DFT results

According to r2SCAN, La2Au3Zn4Ga in P-4m2 has a states at the Fermi level of 0.61 per eV per atom.
According to r2SCAN, Sc4Cr2Ga3C3 in C2/c has a largest spin moment within a sphere of 1.25 μB and a best other order less best altermagnet of -3.4 meV per magnetic atom.
At the r²SCAN+U level, Ni2NbBO6 in Pnma shows a quadrupole coupling size (Nb) of 74.2 MHz, a highest NQR line (Nb) of 11.8 MHz, a field gradient Vzz (B) of -0.63 ×10²¹ V/m², a field gradient's asymmetry (B) of 0.96, a quadrupole coupling size (B) of 0.616 MHz and a highest NQR line (B) of 0.352 MHz.
According to r²SCAN+rVV10, NaICl3 in C2/m has a mean electron mass of 1.40 m_e.
According to r²SCAN+rVV10, K2CeCdS4 in P2/m has a nearest neighbours (Ce–S) of 2.72 Å, a nearest neighbours (Cd–S) of 2.74 Å and a nearest neighbours (K–S) of 3.10 Å.
According to r2SCAN, ScMg2Cu3 in P4/mmm has a resistivity times mean free path along worst axis of 11.5 ×10⁻¹⁶ Ω m².
According to r2SCAN, CaLa2SnO6 in R-3 has a shear modulus of 55.8 GPa, a Young's modulus of 143 GPa, a Poisson ratio of 0.28, a density of 6.11 g/cm³, a hydrostatic bulk modulus of 109 GPa and a universal anisotropy index of 0.75.
According to r²SCAN+rVV10, Sr2NiZn in R3m has a reflectance (450 nm) of 53 %, a reflectance (550 nm) of 60 %, a reflectance (633 nm) of 58 % and a reflectance (650 nm) of 59 %.
At the r2SCAN level, Ti4GaSi in P4/mcc shows a colour CIELAB (L*) of 78, a colour CIELAB (a*) of 1, a colour CIELAB (b*) of 4 and a colour CIELAB (C*) of 4.
According to r2SCAN, Bi2Cu2HfO4Se2 in I4/mmm has a mean electron mass of 0.23 m_e.
At the r²SCAN+rVV10 level, Mn2IrTe6 in P-31m shows a bulk modulus of 41 GPa.
At the r2SCAN level, Sc2HfIr5B2 in P4/mbm shows a states at the Fermi level per eV per atom of its element (Sc 3d) of 0.10, a states at the Fermi level per eV per atom of its element (Hf 5d) of 0.13, a states at the Fermi level per eV per atom of its element (Ir 5d) of 0.24 and a states at the Fermi level per eV per atom of its element (B 2p) of 0.068.
At the r²SCAN+U+rVV10 level, Rb2MnBr4 in I4/mmm shows a net moment of 0.0 μB/atom.
At the r²SCAN+rVV10 level, C2H3ClOS in Pnma shows a distance to the next valence band of 0.00 eV.
According to r2SCAN, Ca4N2S in Cmcm has a mean electron mass of 0.54 m_e.
At the r²SCAN+rVV10 level, Bi2SnTe4 in Cmcm shows a volume of 35 Å³/atom.
At the r²SCAN+rVV10 level, C12H13ClN2O3 in P21 shows a nearest neighbours (C–H) of 1.08 Å, a nearest neighbours (O–N) of 1.22 Å, a nearest neighbours (C–N) of 1.31 Å, a nearest neighbours (C–O) of 1.31 Å, a nearest neighbours (C–C) of 1.39 Å and a nearest neighbours (C–Cl) of 1.68 Å.
According to r2SCAN, Ca5Al9 in R-3m has an interband ε2 (0.5 eV) of 54, an interband ε2 (0.75 eV) of 49, an interband ε2 (1 eV) of 41, an interband ε2 (1.25 eV) of 27, an interband ε2 (1.5 eV) of 22 and an interband ε2 (2 eV) of 22.
At the r2SCAN level, Li3Ca2PaSe6 in C2/m shows a field gradient Vzz (Ca) of 0.49 ×10²¹ V/m², a field gradient's asymmetry (Ca) of 0.45, a quadrupole coupling size (Ca) of 0.481 MHz, a highest NQR line (Ca) of 0.101 MHz, a field gradient Vzz (Pa) of -1.39 ×10²¹ V/m² and a field gradient's asymmetry (Pa) of 0.34.
At the r2SCAN level, BaAu2In3 in C2/m shows an energy of formation of -0.6 eV/atom.
At the r2SCAN level, indium arsenate in I41/amd shows a hole mass (in the ab plane) of 3.5 m_e and a hole mass (along c) of 7.9 m_e.
According to r²SCAN+U, CsGdMnO3 in Cmcm has a volume of 19 Å³/atom.
At the r2SCAN level, Ca3MgPd3 in Cmcm shows a permittivity at 633 nm (ε1) of -6.9 and a permittivity at 633 nm (ε2) of 7.6.
At the r2SCAN level, Mg2IrPt in P4/mmm shows an interband ε2 (3 eV) of 8.2 and an interband ε2 (5 eV) of 6.0.
At the r²SCAN+rVV10 level, Pb2BiAuTe2S3 in Pmmn shows an electrons per atom (filled shells, Au 5d) of 9.6, a band centre from the Fermi level (filled shells, Au 5d) of -4.89 eV, an electrons per atom (filled shells, Te 5s) of 1.9, a band centre from the Fermi level (filled shells, Te 5s) of -11.33 eV, an electrons per atom (filled shells, Te 5p) of 4.3 and a band centre from the Fermi level (filled shells, Te 5p) of -2.80 eV.
At the r²SCAN+rVV10 level, Zn2SnSe4 in I-42m shows an energy above hull of 25 meV/atom, a cohesive energy of 3.16 eV/atom, a density of 5.32 g/cm³ and a formation energy with spin-orbit coupling of -0.636 eV/atom.
According to r2SCAN, YbSnF6 in R-3 has an energy of formation of -3.3 eV/atom.
According to r2SCAN, BaAg2F8 in I-4 has a gap slope with pressure of -28.5 meV/GPa, a calculated gap slope with log volume of 0.78 eV and a hydrostatic bulk modulus of 27.4 GPa.
At the r²SCAN+rVV10 level, α-Rb2Te in Pnma shows a hydrostatic bulk modulus of 12.2 GPa.
At the r2SCAN level, Ba3YB24 in P4/mmm shows a reflectance (450 nm) of 30 %, a reflectance (550 nm) of 27 %, a reflectance (633 nm) of 23 % and a reflectance (650 nm) of 22 %.
According to r2SCAN, BaCaPdSi3 in Fmmm has a mean Bader charge (Ba) of 1.24 e, a mean Bader charge (Ca) of 1.43 e, a mean Bader charge (Pd) of -0.97 e and a mean Bader charge (Si) of -0.57 e.
At the r²SCAN+rVV10 level, ScPu2Br6 in C2/m shows an electron mass (along b) of 4.7 m_e and an electron mass (at 26° from [101]) of 14 m_e.